With DFT (PBEsol), we obtain for Na$_4$TeO$_5$ in P-1, #2 (+2.4% isotropic strain within the (001) plane) an energy relative to the unstrained cell of 4.725 meV/atom and a mean in-plane stress, positive in tension of 2.603 GPa.
Calculations on AlSc$_6$YN$_8$ in C2/m, #12 (+1.6% strain along the [001] axis, no transverse cell relaxation) with DFT (PBE) yield an energy relative to the unstrained cell of 3.048 meV/atom and a uniaxial stress, positive in tension of 5.340 GPa.
With DFT (PBE), we obtain for HfKCsF$_6$ in P3m1, #156 (+1.2% isotropic strain within the (0001) plane) an energy relative to the unstrained cell of 0.775 meV/atom and a mean in-plane stress, positive in tension of 0.527 GPa.
With rigid-ion Morse (force field), we obtain for ScAlO$_3$ (scandium aluminate) in C2/m, #12 (biaxially strained by +1.6% in the (001) plane, cell otherwise fixed) an energy relative to the unstrained cell of 7.391 meV/atom and a mean in-plane stress, positive in tension of 6.543 GPa.